Calculated properties

crystal & case & theory & remark & result \\
\hline
free-standing (111) slab of polar orthorhombic (Pca21) HfO2 with 3 cation layers & c as the polar axis, uptake of 4 H2O per surface plus transfer of 1 H⁺ from the positive to the negative surface, cell area 45 Å² & r2SCAN+rVV10 & not checked against measurements & mean distance from OH to its 2 neighboring cations at the surface with positive polarization charge 2.18 angstrom; avg. Bader partial charge of OH (bound to 2 cations, positive polar surface) -0.69 e; average length of the bond from H2O to its 1 coordinating metal ion at the positive polar termination 2.28 angstrom; average Bader charge q_B of H2O attached to 1 cation on the positively polarised face -0.01 e \\
free-standing (111) slab of polar orthorhombic (Pca21) ZrO2 with 5 cation layers & polarization axis c, -3% applied biaxial strain, 1 OH⁻ bound to the positively poled surface and as many H⁺ to the negatively poled one per 43 Å² cell & r2SCAN+rVV10 & not checked against measurements & mean length of the bonds from OH to its 2 coordinating metal ions at the negative polar termination 2.22 angstrom; mean q_Bader of OH bound to 2 cations (P− surface) -0.71 e \\
free-standing (211) slab of antipolar orthorhombic (Pbca) Hf0.5Zr0.5O2 with 5 cation layers & indices based on a 10.0 × 5.2 × 5.1 Å unit cell, layered Hf/Zr ordering, 4 adsorbed H2O per face, 90 Å² surface cell & r2SCAN+rVV10 & not checked against measurements; sensitive to the arrangement of H & average cation–OH bond length for OH coordinated to 2 cations on the higher-vacuum-level face 2.21 angstrom; mean q_Bader of OH bound to 2 cations (face with higher E_vac) -0.69 e; mean bond distance of H2O attached to 1 cation on the side with the higher vacuum level 2.28 angstrom; ⟨q_Bader⟩ for H2O coordinated by 1 cation on the higher-E_vac surface 0.03 e \\